regular Si-Si bond with 2 added F atoms near the SiO2/Si0.5Ge0.5(001) interface, Si0.5Ge0.5 strained to Si, 1.6 Å into the Si0.5Ge0.5 from interface 1 by HISS (remark: one site in one model; shallow levels aren't counted; its depth differs with its charge) → equilibrium defect charge state across the full band gap of Si0.5Ge0.5 0.00 e